Computed values

| Crystal | Case | Theory | Remark | ETS − EIS, with the adsorbed reactant as initial state [eV] | Reverse activation barrier from the separately adsorbed products [eV] |
|---|---|---|---|---|---|
| MoCl5* → MoCl4* + Cl* on I-precovered, Si-terminated tetragonal MoSi2(112) (5.6 I/nm²) | 1.24 nm² cell | optB88-vdW//rev-vdW-DF2 | the same calculation in rev-vdW-DF2 missed its lab check on clean surfaces' barriers; the surface itself rearranges; the layer rearranges into a higher form than its reference, and a lower one may exist; the search may have missed a lower arrangement of the layer | 0.24 | 0.11 |